Computed values

When Mo2NaO8Tm [P4/nnc, No. 126] is calculated with DFT (r2SCAN), the ΔE_f is -2.6 eV atom⁻¹.

We ran DFT (r2SCAN) on a neutral zirconium-site vacancy in CaZrO3 (calcium zirconate) [R3c, No. 161] (under zirconium-rich conditions) and found that its formation energy is 15.7 eV.

When AgB24O48Sc7 [P1, No. 1] is calculated with DFT (r2SCAN) (remark: the magnetic order is undecided), the magnetization M is 0.0 μB/atom.

We ran DFT (r2SCAN) on Au4Mg2Pr [I4/mmm, No. 139] and found that its mean atomic volume is 20 Å^3/atom.

When an Al19Co6(010) slab [C2/m, No. 12] (spin polarisation off) is calculated with DFT (r2SCAN), the WF is 4.4 eV.

We ran DFT (r2SCAN) on a N2NbY(012) slab [Pnma, No. 62] and found that its surface energy is 1.9 J/m².

When Nb8NiO32Y7 [P1, No. 1] is calculated with r2SCANh, the crystal density is 5.53 g/cm^3 and the energy relative to competing phases is 47 meV atom⁻¹.

When ScSnTe3 [P2_1/m, No. 11] is calculated with DFT (r2SCAN), the mean atomic volume is 33 Å^3/atom.